B4PAsSb2 (R3m) by mBJ → mh* (harmonic average over directions) 0.257 m_0
RbCaAuS2 (Cmme) by vdW-DF-C09 (remark: doubtful: it relaxed to a cell whose proportions differ from the given one's by over 8%) → mh* (harmonic average over directions) 1.111 m_0
TiNi5P (P4/mmm) by HISS → electronic DOS in a window of about ±0.2 eV centered on the Fermi energy 0.306 states/eV per atom
AuPd2 (Immm) by PBEsol → average volume per atom 15.3 A^3/atom
Al2BP2As (P3m1), (10-10) in-plane biaxial strain of -1% by PBEsol → strain energy per atom 2.446 meV per atom, average in-plane stress (tensile positive) -2.143 GPa
RuWO5 (Amm2) by SCAN → calculated electronic band gap 0.00 eV
Al4GaPAs4 (R3m) by PET-MAD-S 1.6 (machine-learned potential) → c44 36.18 GPa, Hill-averaged Poisson ratio 0.253, empirically estimated Vickers hardness 6.238 GPa, longitudinal sound speed in the polycrystalline material 5.757 km/s, polycrystalline transverse sound velocity 3.311 km/s, θD^el 388.4 K
PdNi2Sn4 (R-3m) by HSE06 → electronic DOS in a window of about ±0.2 eV centered on the Fermi energy 0.270 states/eV per atom